First-principles data

r2SCAN gives BaCoRuP2 (I-4m2) a mean atomic volume of 19 Å³/atom.
r2SCAN+rVV10 predicts that C18H32Cl2N2O4 (P-1) has a mean atomic volume of 8 Å³/atom.
r2SCAN gives Y3Rh2Ga4 (C2/m) a mean atomic volume of 20 Å³/atom.
r2SCAN+rVV10 gives RbTl4I5 (Immm) a mean atomic volume of 43 Å³/atom.
r2SCAN+rVV10 gives Zr2TiTe4 (C2/m) a mean atomic volume of 26 Å³/atom.
r2SCAN predicts that MgPaF6 (I4/m) has a mean atomic volume of 18 Å³/atom.
r2SCAN predicts that Ba2Mg6Al3 (P-62m) has a mean atomic volume of 29 Å³/atom.
r2SCAN gives BaNi2AsP (I4mm) a mean atomic volume of 19 Å³/atom.
r2SCAN+rVV10 predicts that Ba6Te3SeBr2 (C2/m) has a mean atomic volume of 39 Å³/atom.
r2SCAN gives Cu2AgGa (Pmmn) a mean atomic volume of 14 Å³/atom.
r2SCAN predicts that Fe4Zn5 (I4/mmm) has a mean atomic volume of 13 Å³/atom.
r2SCAN gives LaPtO3 (P21/m) a mean atomic volume of 15 Å³/atom.
r2SCAN predicts that LaPtAs (I4_1md) has a mean atomic volume of 23 Å³/atom.
r2SCAN+rVV10 predicts that K3GdP2 (Ibam) has a mean atomic volume of 34 Å³/atom.
r2SCAN gives CaMg5Ni2 (Immm) a mean atomic volume of 21 Å³/atom.
r2SCAN+rVV10 gives CsAgBiBr6 (C2) a mean atomic volume of 40 Å³/atom.